CuBS2 (space group I-42d)
functional: r2SCAN+rVV10
net magnetic moment: 0.00 μB per atom

CaBe2(PO4)2 (space group P21/c)
functional: r2SCAN
net magnetic moment: 0.00 μB per atom

Pd2SBr2 (space group I41/amd)
functional: PBEsol
net magnetic moment: 0.00 μB per atom

Ba2Sc4Cu11 (space group P-3m1)
functional: r2SCAN
net magnetic moment: 0.00 μB per atom

LiBiCr2O8 (space group C2)
functional: r2SCAN+rVV10
net magnetic moment: 0.00 μB per atom

SrCaSeCl2 (space group P3m1)
functional: r2SCAN+rVV10
net magnetic moment: 0.00 μB per atom

Ca2P2Se6 (space group P21/c)
functional: r2SCAN
net magnetic moment: 0.00 μB per atom

CaPd5 (space group P6/mmm)
functional: r2SCAN
net magnetic moment: 0.00 μB per atom

CsYZn2Se4 (space group C2/m)
functional: r2SCAN+rVV10
net magnetic moment: 0.00 μB per atom

CaLuPd2 (space group Fm-3m)
functional: PBE
net magnetic moment: 0.00 μB per atom

CdCl2 (space group C2/m)
functional: r2SCAN+D4
net magnetic moment: 0.00 μB per atom

NbNi2Pt6 (space group P-31m)
functional: PBE
net magnetic moment: 0.00 μB per atom

NpPd5Al2 (space group I4/mmm)
functional: r2SCAN
net magnetic moment: 0.00 μB per atom

LiCo2O4 (space group P2/m)
functional: r2SCAN+U
net magnetic moment: 0.00 μB per atom

Y2Hf4W9Re3 (space group C2/m)
functional: PBE
net magnetic moment: 0.00 μB per atom

Cu3TeI (space group P213)
functional: r2SCAN+rVV10
net magnetic moment: 0.00 μB per atom